compound & symmetry & system & method & electronic density of states near the Fermi level (within about 0.2 eV) [states/eV per atom] \\
\hline
Ga$_3$RhY$_2$ & - & (10$\bar{1}$0)-oriented film, thickness t ≈ 14 Å (ordered-cell indices), Al substitution at the outermost Ga sites & DFT-HSE06 & 0.345 \\
Ni6In2N & Fm-3m & (111) surface, 4.3 Å film & DFT-PBEsol & 0.898 \\
InPd$_2$Th$_2$ & P4/mbm & (100)-oriented surface, 7.8 Å thin film & BEEF-vdW & 0.857 \\
InBa$_2$O$_4$ & I4/mmm & - & BLYP & 1.185 \\